Simulation summary

crystal & symmetry & method & compression modulus [GPa] \\
\hline
Zn$_2$SnSiO$_6$ & R3 & GGA-PBEsol & 217 \\